{"formula": "CH3-terminated Si(111) (one CH3 per top-layer Si)", "case": "etch step (*Si)3Si(CH3) + H2O(g) → (*Si)2Si(CH3)(OH) + *SiH (H2O breaking the Si-Si back bond), 1.15 nm² cell", "xc": "transition-state theory on RPBE//r²SCAN+rVV10", "remark": "r2SCAN+rVV10 missed its lab check on barriers", "log10 of the elementary-step rate per free surface site in s⁻¹ from the gas at p = 1 Torr and T = 25 °C": -53.9, "log10 of the elementary-step rate per free surface site in s⁻¹ from the gas at p = 1 Torr and T = 250 °C": -30.0, "log10 of the elementary-step rate per free surface site in s⁻¹ from the gas at p = 1 Torr and T = 600 °C": -17.1}
{"formula": "hydroxylated α-cristobalite SiO2(101) with 4.9 single silanols per nm²", "case": "reaction O-Si(nPr)Cl2* + H → O-Si(nPr)Cl* + HCl (ligand's removal by a hydrogen atom; following O-H* + Si(nPr)Cl3 → O-Si(nPr)Cl2* + HCl; the grafted Si is bonded to one O of the surface), 1.63 nm² cell", "xc": "transition-state theory on ωB97M-V//r²SCAN+rVV10 with a CCSD(T) cluster correction", "remark": "not checked against measurements", "common logarithm of the barrier-crossing frequency per free site, in s⁻¹, from the gas at 1 Torr and 100 °C": -8.4, "common logarithm of the barrier-crossing frequency per free site, in s⁻¹, from the gas at 1 Torr and 200 °C": -5.4, "common logarithm of the barrier-crossing frequency per free site, in s⁻¹, from the gas at 1 Torr and 300 °C": -3.5, "common logarithm of the barrier-crossing frequency per free site, in s⁻¹, from the gas at 1 Torr and 400 °C": -2.2}
{"formula": "clean Si(001)-(2×1) surface", "case": "reaction Si2H6(g) → Si2H5* + H* (dissociative adsorption) at neighbouring atoms of two dimers in one row (bare Ge and bare Ge), 2.36 nm² cell", "xc": "transition-state theory on rev-vdW-DF2//r²SCAN+rVV10", "remark": "r2SCAN+rVV10 missed its lab check on barriers; a state with two lone dangling bonds may have a lower, spin-polarized form", "common logarithm of the barrier-crossing frequency per free site, in s⁻¹, from the gas at 1 Torr and 400 °C": 1.5, "common logarithm of the barrier-crossing frequency per free site, in s⁻¹, from the gas at 1 Torr and 600 °C": 1.5, "common logarithm of the barrier-crossing frequency per free site, in s⁻¹, from the gas at 1 Torr and 800 °C": 1.6, "common logarithm of the barrier-crossing frequency per free site, in s⁻¹, from the gas at 1 Torr and 1000 °C": 1.7, "log k (base 10, s⁻¹) referenced to the adsorbed state, T = 400 °C": 8.2, "log k (base 10, s⁻¹) referenced to the adsorbed state, T = 600 °C": 9.1}